First-principles data

With r2SCAN, we obtain for interstitial N in a stack of amorphous Al2O3 between TaN(001) electrodes with 4.8 more O per nm² (in the electrode's outer plane at interface 1, 8.0×10¹³ per cm²) (remark: one site in one model) a distance from the N atom to its nearest bonded neighbour, Ta of 1.88 Å and a charge state of the N atom by Bader charge partitioning of -1.47 e.